Q: What does DFT-r2SCAN give for Ru₃Nb [I4/mmm]?
A: The worst-axis resistivity scaling figure of merit ρ_0 × λ is 5.83 ×10⁻¹⁶ Ω m².

Q: What does DFT-r2SCAN give for InVRh₂ [I4/mmm]?
A: The worst-axis resistivity scaling figure of merit ρ_0 × λ is 24.8 ×10⁻¹⁶ Ω m².

Task: estimate the DFT-r2SCAN result for GaPt₂Ni₄ [P1].
Answer: worst-axis resistivity scaling figure of merit ρ_0 × λ 19.3 ×10⁻¹⁶ Ω m² and transport spin polarisation 79 %

Q: What does DFT-r2SCAN give for Zr₂Si [I4/mcm]?
A: The worst-axis resistivity scaling figure of merit ρ_0 × λ is 28.7 ×10⁻¹⁶ Ω m².

Task: estimate the DFT-r2SCAN result for Sn₄AgCu₃Ca₂ [P4̄m2].
Answer: worst-axis resistivity scaling figure of merit ρ_0 × λ 16.7 ×10⁻¹⁶ Ω m²

Q: What does DFT-r2SCAN give for Pt₄Ni₃ [R3]?
A: The worst-axis resistivity scaling figure of merit ρ_0 × λ is 11.1 ×10⁻¹⁶ Ω m² and the transport spin polarisation is 43 %.

Task: estimate the DFT-r2SCAN result for CoMnScB₂ [I4̄m2].
Answer: worst-axis resistivity scaling figure of merit ρ_0 × λ 26.1 ×10⁻¹⁶ Ω m²

Q: What does DFT-r2SCAN give for ZnPtNb₂ [Pmmm]?
A: The worst-axis resistivity scaling figure of merit ρ_0 × λ is 13.1 ×10⁻¹⁶ Ω m².

Task: estimate the DFT-r2SCAN result for IrFeHf [Imma].
Answer: worst-axis resistivity scaling figure of merit ρ_0 × λ 18.3 ×10⁻¹⁶ Ω m² and transport spin polarisation -3 %

Q: What does DFT-r2SCAN give for GaIn₂Mg₆ [P6̄2m]?
A: The worst-axis resistivity scaling figure of merit ρ_0 × λ is 24.8 ×10⁻¹⁶ Ω m².

Task: estimate the DFT-r2SCAN result for AlGaCuV [Pmmm].
Answer: worst-axis resistivity scaling figure of merit ρ_0 × λ 19.2 ×10⁻¹⁶ Ω m²

Q: What does DFT-r2SCAN give for GaNiTi [P6̄2m]?
A: The worst-axis resistivity scaling figure of merit ρ_0 × λ is 227 ×10⁻¹⁶ Ω m².

Task: estimate the DFT-r2SCAN result for ZnNi₄La₂P₃ [P4̄m2].
Answer: worst-axis resistivity scaling figure of merit ρ_0 × λ 26.8 ×10⁻¹⁶ Ω m²

Q: What does DFT-r2SCAN give for Sn₂V₄Nb₃ [P3̄m1]?
A: The worst-axis resistivity scaling figure of merit ρ_0 × λ is 52.4 ×10⁻¹⁶ Ω m².

Task: estimate the DFT-r2SCAN result for Ta2Nb3 [C2/m].
Answer: worst-axis resistivity scaling figure of merit ρ_0 × λ 6.45 ×10⁻¹⁶ Ω m²

Q: What does DFT-r2SCAN give for Al₉Ni₂Ba [P6/mmm]?
A: The worst-axis resistivity scaling figure of merit ρ_0 × λ is 21.6 ×10⁻¹⁶ Ω m².

Task: estimate the DFT-r2SCAN result for Co₅MnSc₆ [Immm].
Answer: worst-axis resistivity scaling figure of merit ρ_0 × λ 17.1 ×10⁻¹⁶ Ω m² and transport spin polarisation 61 %

Q: What does DFT-r2SCAN give for AlTiGe [Cmcm]?
A: The worst-axis resistivity scaling figure of merit ρ_0 × λ is 23.9 ×10⁻¹⁶ Ω m².

Task: estimate the DFT-r2SCAN result for NiPd3Sb2 [Cmc21].
Answer: worst-axis resistivity scaling figure of merit ρ_0 × λ 25.6 ×10⁻¹⁶ Ω m²

Q: What does DFT-r2SCAN give for Sr3Pd3Ga8 [C2/m]?
A: The worst-axis resistivity scaling figure of merit ρ_0 × λ is 49.0 ×10⁻¹⁶ Ω m².

Q: What does DFT-r2SCAN give for Cr₂V₂Ti [Cmcm]?
A: The worst-axis resistivity scaling figure of merit ρ_0 × λ is 28.2 ×10⁻¹⁶ Ω m².

Q: What does DFT-r2SCAN give for GaAc [Cmcm]?
A: The worst-axis resistivity scaling figure of merit ρ_0 × λ is 44.2 ×10⁻¹⁶ Ω m².

Task: estimate the DFT-r2SCAN result for InAu₅Y₄ [P4/mmm].
Answer: worst-axis resistivity scaling figure of merit ρ_0 × λ 21.4 ×10⁻¹⁶ Ω m²

Q: What does DFT-r2SCAN give for Ba9Sn3N2 [P-3m1]?
A: The worst-axis resistivity scaling figure of merit ρ_0 × λ is 250 ×10⁻¹⁶ Ω m².